## TiC (100), bare, reaction C4H9S* → C4H8 + SH* at a full inhibitor layer of butanethiol (bound by BuSH → C4H9S* + H*; 2.5 per nm²), slab cell with a surface area of 1.21 nm²
r²SCAN+rVV10 results
interatomic distance across the newly formed H–S bond in the relaxed product: 1.40 angstrom

## hydroxylated wurtzite ZnO(0001), with 5.6 bridging OH per nm², reaction C4H9S* → C4H8 + SH* at a full inhibitor layer of butanethiol (bound by BuSH + OH* → C4H9S* + H2O; 5.5 per nm²), 1.44 nm² cell
r²SCAN+rVV10 results
remark: the polar slab has an unscreened field
interatomic distance across the newly formed H–S bond in the relaxed product: 1.35 angstrom